DFT results

DFT (PBEsol) predicts that AlInB₄P₄As₂ [No. 115] (superlattice with a 2 + 2 repeat) has an atomic volume of 15.6 Å^3/atom.
DFT (PBEsol) predicts that HfZrO4 [Pmma] (2 + 2 superlattice) has an atomic volume of 14.0 Å^3/atom.
DFT-LDA gives MoWSSe₃ [No. 156] (superlattice with a 1 + 1 repeat) a harmonic average of the effective mass of holes over crystal directions of 0.854 m_e.
DFT (PBE) gives cubic perovskite barium germanate an atomic volume of 12.9 Å^3/atom.
DFT-LDA predicts that Co₆NiPd [No. 25] (superlattice with a 1 + 1 repeat) has a N(E) within ~0.4 eV of E_F of 1.026 states/eV per atom, a spin polarization near the Fermi level of -56.61 % and a largest on-site spin moment of 1.667 Bohr magnetons.
PBE+D3(BJ) predicts that a 2D form of Bi₂Se₂Te (bilayer, one layer rotated by 180°, Se directly above Te) has a calculated direct band gap of 0.783 eV.
PBE+D3(BJ) predicts that a sheet of Ce2TeI2 (two layers, parallel, I over I) has an E_vac − E_F of 3.79 eV.
TASK gives Cd₂Hg₂Zn₂Se₃S₃ [No. 6] (superlattice with a 1 + 1 repeat) a calculated E_g of 1.44 eV.
PET-MAD-S 1.6 (machine-learned potential) gives Cd₃ZnS₂TeSe [No. 6] (superlattice with a 3 + 3 repeat) a formation energy from the elements of -0.72 eV per atom.
PET-OMat-S (machine-learned potential) predicts that ordered AlP₀.₇₅As₀.₂₅ [No. 38] has a transverse acoustic velocity v_T in polycrystalline form of 4.097 km/s and an elastic-constant Debye temperature T_D of 487.6 K.
PBE+D4 predicts that a sheet of InGaTe2 (remark: doubtful) has an ionization potential of 5.25 eV.
DFT-LDA gives a 2D form of tin disulfide (parallel-stacked bilayer, S on top of S) an ionization potential of 6.85 eV.
RPBE gives WC-type tantalum carbide a N(E) within ~0.4 eV of E_F of 0.757 states/eV per atom.
HSEsol gives a 2D form of PbSb₂Te₄ (parallel-stacked bilayer, Te on top of Sb) an ionization potential of 5.14 eV.
DFT (PBEsol) predicts that TaNbPb₂S₄ [No. 187] (superlattice with a 1 + 1 repeat) has an atomic volume of 21.2 Å^3/atom.
DFT-LDA gives palladium (remark: doubtful) a N(E) within ~0.4 eV of E_F of 1.603 states/eV per atom.
PET-OMAD-S+D3(BJ) (machine-learned potential) predicts that K₄BrClI₂ [No. 8] (superlattice with a 1 + 1 repeat) has a formation energy from the elements of -1.89 eV per atom.
HSE06 hybrid DFT predicts that a 2D form of ordered In₀.₅Ga₀.₅Se (bilayer, one layer rotated by 180°, Se directly above In) has a calculated direct band gap of 1.881 eV.
r2SCAN meta-GGA predicts that Ti₄AlInN₂ [No. 187] (superlattice with a 1 + 1 repeat) has a N(E) within ~0.4 eV of E_F of 0.454 states/eV per atom.
DFT (PBE) gives CsKSn₂I₆ [No. 123] (superlattice with a 2 + 2 repeat) a ρ_calc of 3.914 g/cm³, a mean distance to the closest neighbouring atom of 3.387 Å, a unit cell dimension a of 6.285 Å, a unit-cell parameter c of 25.14 Å, a mean nearest-neighbour (NN) distance of cesium for a coordination number of 12 of 4.478 Å and a mean nearest-neighbour (NN) distance of potassium for a coordination number of 12 of 4.412 Å.
DFT (PBEsol) predicts that C15 HfZn2 [Fd-3m] has a formation energy from the elements of -0.23 eV per atom.
DFT (PBEsol) gives CrMo [Cmmm] (3 + 3 superlattice) a N(E) within ~0.4 eV of E_F of 0.811 states/eV per atom, a free-carrier plasma energy averaged over all directions of 6.806 eV and a ρ_0λ averaged over transport directions of 6.745 10⁻¹⁶ Ω m².
PET-MAD-S 1.6 (machine-learned potential) predicts that W2TiRuIr4 [Pmm2] (1 + 1 superlattice) has a shear modulus (VRH average) of 120.6 GPa, a Young's modulus (Voigt–Reuss–Hill average) of 313.0 GPa, a ν_H of 0.298, a longitudinal wave velocity of the polycrystalline aggregate of 4.803 km/s, a transverse acoustic velocity v_T in polycrystalline form of 2.577 km/s and an elastic-constant Debye temperature T_D of 349.8 K.
DFT (PBE) gives Al₃Ga₃Sb₂As₄ [No. 7] (superlattice with a 2 + 2 repeat) a formation energy from the elements of -0.30 eV per atom.